Mo1 S6 V2 (C2/m); rVV10 (remark: without LO-TO splitting); top optical phonon 429 cm-1
Mg1 S1 Se2 Zn2 (Cm); GGA-PBEsol; computed band gap 1.76 eV
Co2 Sb2 Sr1 (I4/mmm), (101) face, d_slab = 12.0 Å; HSE; net moment 0.77 μB/atom
InGa4NAs4 (Cm), (010) surface, 5.9 Å film; r²SCAN; mean distance to the nearest neighbour 2.249 Å; distance between the film's outermost nuclei 4.689 Å; shortest distance between two atoms 1.875 Å
omega-titanium, substitutional silicon impurity (11-fold site), 1/36 substitution; HSE; density of states within about 0.4 eV of the Fermi level 0.624 states/eV per atom
F6 Ir1 Na1 Rb1 (P312); r2SCAN+D3(BJ); largest spin moment on one atom 0.609 μB
Ba3 Pd2 Pt7 (C2/m), neutral platinum vacancy (7-fold site), 36-atom supercell; r²SCAN; density of states within about 0.4 eV of the Fermi level 0.503 states/eV per atom
stannite-type Cu2HgSnTe4, tin-site molybdenum, 1/4 substitution; PET-OMat-S (machine-learned potential); substitution energy 1.78 eV
MgCu3Zn9 (P-1), neutral Zn vacancy (14-fold site), 26-atom cell; HSE; density of states within about 0.4 eV of the Fermi level 0.178 states/eV per atom
half-Heusler VRuSb, ruthenium-site iridium, 1/8 substitution; LDA (remark: doubtful: the moment doesn't fit the electron count, so bands are partly filled on this k-mesh); net spin moment of the cell 0.764 μB; largest spin moment on one atom 0.119 μB
Sb3 Sn1 Te6 (Cm), two-dimensional crystal, layer count 1; HSE06+D3(BJ); density of states within about 0.2 eV of the Fermi level 0.304 states/eV per atom
Cd4 S5 Sn1 (I4/mmm), (110) face, d_slab = 10.9 Å; HSE; electron affinity 4.11 eV
germanium disulphide (GeS2) (P42/nmc), germanium-site tungsten, 1/8 substitution; rVV10; substitution energy 0.24 eV
C2 S1 Sc4 Se1 (P-6m2), (11-20) face, d_slab = 5.2 Å; r2SCAN+SOC; electron affinity 3.52 eV
As1 H1 Li2 Sr1 (Cmcm), (100) face, d_slab = 6.3 Å; LDA; ionization energy 4.13 eV
MgZrZn2 (Fm-3m), (110) surface, 6.9 Å film; HSE (remark: doubtful: it includes the strain energy of another functional's geometry); surface energy 1.29 J/m2